According to PET-OMat-S (machine-learned potential), the (10-10) surface plane of Pd2Ga2Al intermetallic (space group P-3m1, #164) (11.0-Å-thick slab) has a γ_surf of 1.24 J/m².
According to DFT (PBEsol), the (010) surface plane of B4PAs2Sb (space group Cm, #8) (5.1-Å-thick slab) has a γ_surf of 1.59 J/m².
According to r2SCAN meta-GGA, the (100) surface plane of strontium manganese iridium phosphide (SrMnIrP2) (space group I-4m2, #119) (7.9-Å-thick slab) (remark: doubtful: it includes the strain energy of another functional's geometry) has a γ_surf of 0.94 J/m².
At the HSE06 hybrid DFT level, the (100) surface plane of Ag4Cu intermetallic (space group P4/nmm, #129) (7.1-Å-thick slab) (remark: doubtful: it includes the strain energy of another functional's geometry) shows a γ_surf of 0.97 J/m².
According to optPBE-vdW, the (10-11) surface plane of Pd2AuSn4 intermetallic (space group R-3m, #166) (7.5-Å-thick slab) (remark: doubtful: it includes the strain energy of another functional's geometry) has a γ_surf of 0.72 J/m².
According to PET-OMat-S (machine-learned potential), the (110) surface plane of TiTaNiAu intermetallic (space group P4mm, #99) (6.7-Å-thick slab) has a γ_surf of 1.95 J/m².
According to HISS, the (010) surface of Ba2CN2I2 (space group C2/m) (7.1 Å film) (remark: doubtful: it includes the strain energy of another functional's geometry) has a γ_surf of 0.23 J/m².
At the DFT (PBEsol) level, the (100) surface plane of Mg2CdSe2Te (space group Cmc2_1, #36) (19.6-Å-thick slab) shows a γ_surf of 0.43 J/m².
According to r2SCAN meta-GGA, the (11-20) surface plane of LaIrAl2 intermetallic (space group R3m, #160) (6.5-Å-thick slab) has a γ_surf of 1.33 J/m².
At the r2SCAN+SOC level, the (100) surface of SrRh2As2 (space group I4/mmm) (8.1 Å film) (remark: doubtful: it includes the strain energy of another functional's geometry) shows a γ_surf of 0.90 J/m².
At the r2SCAN meta-GGA level, the (10-10) surface plane of Ti3Ni3Ge2Si (space group P-62m, #189) (5.3-Å-thick slab) shows a γ_surf of 2.42 J/m².
At the r2SCAN meta-GGA level, the (11-20) surface of HgAlSCl (space group P3m1) (9.1 Å film) shows a γ_surf of 0.25 J/m².
According to r2SCAN+D3(BJ)-ATM, the (010) surface of CdZn4S2Te3 (space group Cm) (8.3 Å film) has a γ_surf of 0.43 J/m².
At the r2SCAN meta-GGA level, the (010) surface plane of cobalt titanium rhodium selenide (CoTiRhSe4) (space group Cm, #8) (8.7-Å-thick slab) shows a γ_surf of 0.76 J/m².
According to PET-OMat-S (machine-learned potential), the (0001) surface plane of Mn3Co intermetallic (space group P6_3/mmc, #194) (3.9-Å-thick slab) has a γ_surf of 2.58 J/m².
According to DFT (PBEsol), the (010) surface plane of AuNi3Sn3 intermetallic (space group Cm, #8) (6.0-Å-thick slab) has a γ_surf of 1.30 J/m².
According to PET-OMat-S (machine-learned potential), the (110) surface plane of Ti3Mo2Pt intermetallic (space group P4/mmm, #123) (4.4-Å-thick slab) has a γ_surf of 1.99 J/m².
At the DFT (PBEsol) level, the (11-20) surface plane of francium potassium chloride (FrKCl2) (space group R-3m, #166) (11.7-Å-thick slab) shows a γ_surf of 0.21 J/m².
At the MACE-MPA-0 (machine-learned potential) level, the (0001) surface plane of PtNi2Cu3 intermetallic (space group R-3m, #166) (6.3-Å-thick slab) shows a γ_surf of 1.16 J/m².
At the vdW-DF-cx level, the (010) surface plane of niobium cobalt phosphide (NbCoP) (space group Pnma, #62) (7.1-Å-thick slab) (remark: doubtful: it includes the strain energy of another functional's geometry) shows a γ_surf of 3.07 J/m².
According to DFT (PBEsol), the (100) surface plane of U2SbN2 (space group I4/mmm, #139) (3.8-Å-thick slab) has a γ_surf of 1.42 J/m².
At the DFT (PBEsol) level, the (010) surface plane of double perovskite Ca2FeReO6 (11.1-Å-thick slab) (remark: doubtful) shows a γ_surf of 1.17 J/m².
At the optB88-vdW level, the (11-20) surface plane of tantalum vanadium molybdenum carbide (TaVMoC2) (space group R3m, #160) (4.5-Å-thick slab) (remark: doubtful: it includes the strain energy of another functional's geometry) shows a γ_surf of 3.30 J/m².
According to SevenNet-l3i5 (machine-learned potential), the (10-10) surface plane of cobalt aluminum silicide (Co2AlSi2) (space group P-3m1, #164) (10.1-Å-thick slab) has a γ_surf of 1.97 J/m².
According to HISS, the (100) surface plane of SrAu2SiSe4 (space group I222, #23) (6.6-Å-thick slab) (remark: doubtful: it includes the strain energy of another functional's geometry) has a γ_surf of 0.30 J/m².
At the optPBE-vdW level, the (101) surface plane of Ta6Mo intermetallic (space group I4/mmm, #139) (9.6-Å-thick slab) (remark: doubtful: it includes the strain energy of another functional's geometry) shows a γ_surf of 2.80 J/m².
According to PET-MAD-S 1.6 (machine-learned potential), the (11-20) surface plane of SrGeF (space group R-3m, #166) (4.1-Å-thick slab) has a γ_surf of 0.67 J/m².
According to PET-MAD-S 1.6 (machine-learned potential), the (11-20) surface plane of Sc2AsTe (space group P6_3/mmc, #194) (7.8-Å-thick slab) has a γ_surf of 1.08 J/m².
According to optPBE-vdW, the (101) surface plane of NbSn2 intermetallic (space group I4/mcm, #140) (6.5-Å-thick slab) (remark: doubtful: it includes the strain energy of another functional's geometry) has a γ_surf of 1.06 J/m².
At the DFT-LDA level, the (010) surface plane of yttrium scandium zirconium nitride (Y2ScZr3N6) (space group C2/m, #12) (14.7-Å-thick slab) (remark: doubtful: it includes the strain energy of another functional's geometry) shows a γ_surf of 2.78 J/m².
According to EAM (force field), the (100) surface plane of CoPtNi2 intermetallic (space group I4/mmm, #139) (9.0-Å-thick slab) has a γ_surf of 2.35 J/m².
At the DFT (PBEsol) level, the (110) surface plane of NbWMo intermetallic (space group I4mm, #107) (11.2-Å-thick slab) shows a γ_surf of 3.08 J/m².